Relaxed structures from a DFT study of an O vacancy near the interface of amorphous Hf0.5Zr0.5O2 on amorphous SiO2

They can include metastable forms and reference structures, such as a clean host or a free molecule. Learned potentials proposed many of the starting structures, and made any amorphous part.

A reaction's end (H2Hf20O149Si35Zr20), relaxed in r2SCAN:
226
Lattice="11 0 0 0 11 0 0 0 24.4819" pbc="T T T"
O 7.053 3.731 0.077
Hf 8.025 7.367 0.134
Si 8.001 2.408 0.2
Zr 3.281 10.767 0.26
O 0.742 8.709 0.453
O 1.2 3.299 0.551
O 7.025 1.294 0.939
Hf 4.307 7.601 0.935
O 9.309 2.827 1.098
Zr 10.623 4.677 1.18
O 6.227 7.987 1.208
O 1.573 0.278 1.282
Hf 10.783 10.315 1.266
O 9.063 8.76 1.358
O 8.69 5.917 1.541
Zr 7.283 10.113 1.478
O 3.982 0.876 1.896
O 9.071 0.185 1.982
O 3.372 9.255 1.959
Zr 2.239 2.141 2.081
O 0.64 5.948 2.325
O 4.227 3.362 2.484
O 3.433 6.708 2.516
Hf 5.69 1.948 2.697
O 5.862 10.788 2.942
O 0.236 1.617 2.994
O 7.394 3.023 3.008
O 0.237 9.123 2.95
Hf 9.276 1.936 3.117
O 9.824 4.171 3.245
Hf 7.88 5.007 3.249
Hf 1.699 7.69 3.317
O 7.549 9.089 3.269
O 1.693 3.605 3.43
Zr 9.365 8.242 3.381
Zr 3.746 10.478 3.573
Zr 3.958 5.025 3.679
O 5.952 5.482 3.682
O 2.571 1.044 3.96
O 8.212 0.611 4.359
Zr 0.381 5.051 4.393
O 8.377 6.651 4.371
O 10.965 7.17 4.484
O 5.337 1.666 4.624
O 2.743 8.801 4.615
O 2.206 6.025 4.677
Zr 6.741 10.063 4.864
Hf 1.133 2.036 4.994
O 10.016 2.377 5.202
O 9.231 9.108 5.282
O 4.737 10.162 5.291
O 3.9 3.88 5.362
O 7.66 4.424 5.464
O 6.184 8.149 5.529
O 0.31 0.195 5.609
O 4.461 6.316 5.672
Zr 6.528 6.189 5.801
O 1.283 3.897 5.873
Zr 9.241 0.368 6.084
O 10.193 5.361 6.105
Hf 4.454 2.154 6.341
Zr 9.841 7.386 6.296
Hf 4.187 8.377 6.275
O 2.427 1.589 6.638
Zr 9.092 3.656 6.631
Hf 2.794 5.182 6.639
O 7.326 10.659 6.717
O 8.076 6.81 7.143
O 8.448 1.836 7.217
O 0.542 8.1 7.164
Zr 0.948 10.174 7.175
O 5.972 2.877 7.509
O 2.846 9.653 7.483
O 4.876 0.575 7.635
O 3.29 6.958 7.678
O 9.889 10.262 7.731
O 3.479 3.678 7.927
O 5.14 8.714 8.029
O 0.064 3.076 8.114
O 1.284 5.556 8.065
O 5.887 5.758 8.095
Zr 6.808 0.973 8.267
Zr 1.895 2.275 8.558
O 8.831 4.268 8.558
O 0.901 0.487 8.683
Hf 1.671 7.475 8.836
Hf 7.827 6.067 9.04
Hf 4.099 10.323 9.098
Hf 5.247 3.95 9.157
Zr 10.879 4.667 9.313
O 9.822 6.539 9.331
Hf 4.877 7.297 9.464
O 3.279 1.2 9.6
O 6.146 10.448 9.644
O 8.462 1.117 9.688
O 0.452 8.956 9.713
Zr 10.139 10.779 9.745
O 3.198 8.451 9.799
O 6.898 7.568 9.919
O 6.039 2.237 10.029
O 6.921 4.625 10.241
O 3.996 5.589 10.219
H 3.945 3.324 10.344
O 1.489 3.557 10.414
O 1.125 6.293 10.544
Hf 8.023 2.907 10.623
O 9.077 9.268 10.734
O 9.882 3.716 10.963
Zr 10.445 7.68 11.021
Zr 7.07 9.369 11.084
O 10.813 0.917 11.164
O 3.996 10.663 11.345
O 5.104 8.356 11.406
Hf 4.045 1.818 11.479
Hf 2.577 5.15 11.65
Hf 0.294 2.615 11.947
O 8.952 6.655 11.993
H 3.609 3.617 12.282
Si 4.2 9.384 12.307
O 7.327 10.914 12.254
O 2.243 1.644 12.434
O 7.859 2.451 12.491
O 0.425 7.758 12.715
O 5.409 1.656 12.873
Si 6.955 1.237 13.096
O 1.007 4.354 13.067
O 7.267 8.233 13.114
O 2.888 8.869 13.093
O 3.409 6.07 13.173
Si 8.387 7.064 13.429
O 5.226 9.793 13.527
O 0.236 2 13.867
Si 1.71 1.366 13.971
O 7.683 5.875 14.261
Si 0.077 7.514 14.266
Si 6.169 8.717 14.266
O 1.629 10.815 14.279
O 9.588 4.137 14.374
O 9.477 7.782 14.4
Si 0.195 4.484 14.526
Si 4.291 6.128 14.522
Si 2.242 9.363 14.506
O 5.348 7.373 14.558
O 7.325 0.971 14.655
O 5.02 4.686 14.705
O 0.382 6.053 14.824
O 2.74 2.078 14.973
O 1.026 8.5 15.101
Si 8.362 4.771 15.242
O 7.044 9.434 15.42
O 3.386 9.39 15.646
O 7.175 3.819 15.827
Si 7.616 10.927 15.834
O 0.646 3.815 15.924
O 3.463 6.359 15.911
Si 5.562 3.935 16.043
O 4.911 2.471 16.299
O 9.174 10.989 16.307
Si 3.374 2.001 16.458
O 9.063 5.475 16.516
O 0.319 1.401 16.995
O 3.129 0.544 17.082
O 6.812 0.332 17.173
Si 0.888 2.925 17.237
Si 3.371 9.965 17.154
O 5.043 4.811 17.327
Si 4.222 6.221 17.345
O 2.496 2.949 17.44
Si 9.982 0.656 17.552
O 5.379 7.33 17.565
O 4.793 9.804 17.822
Si 8.944 5.72 18.096
O 2.374 9.099 18.084
Si 6.176 10.392 18.302
O 9.146 1.807 18.361
O 7.668 6.577 18.447
O 3.139 6.516 18.511
O 0.176 3.45 18.602
O 10.241 6.527 18.604
O 7.052 9.07 18.65
Si 6.473 7.557 18.733
O 10.299 10.534 18.679
O 8.73 4.331 18.882
Si 9.698 3.094 19.189
Si 2.599 7.912 19.174
O 5.96 0.26 19.628
O 1.207 7.624 19.868
Si 10.671 7.221 19.99
O 5.892 7.188 20.202
Si 9.863 10.186 20.205
O 3.618 8.422 20.344
O 9.849 8.578 20.341
O 8.398 10.751 20.583
Si 6.997 0.508 20.823
O 9.677 2.855 20.805
O 7.2 2.094 20.931
O 10.461 6.157 21.204
Si 4.701 7.587 21.22
O 10.912 10.901 21.226
Si 8.358 2.854 21.755
O 3.932 6.295 21.821
O 7.812 4.329 22.107
O 6.295 10.986 22.173
O 5.37 8.512 22.39
Si 0.432 0.335 22.688
O 1.009 1.872 22.687
O 1.049 7.494 22.675
O 5.202 4.236 22.784
Si 10.658 6.594 22.756
O 2.597 4.123 22.886
Si 3.877 5.156 22.99
O 1.728 10.28 23.011
Si 6.106 9.738 23.148
O 8.544 2.065 23.177
Si 6.694 4.645 23.248
O 9.422 7.47 23.254
Si 1.965 2.816 23.62
O 6.785 6.183 23.632
Si 1.593 8.679 23.595
O 10.771 5.366 23.82
O 10.431 0.037 23.892
O 7.492 9.346 23.893
O 3.169 8.619 23.99
O 3.087 1.815 24.242
O 3.928 5.929 24.405
O 5.255 10.257 24.45
